Simulation summary

With PET-MAD-S 1.6 (machine-learned potential), we obtain for the (10-10) facet of Ti2CN (P-3m1) (5.2 Å film) a surface energy σ of 2.7 J/m^2.